Calculated properties

According to DFT-PBEsol, Pb$_{2}$Hg$_{3}$SeTe$_{4}$ in Imm2 (shear strain of +2.4% between the [001] and [100] directions) has a computed band gap E$_{g}$ of 0.40 eV.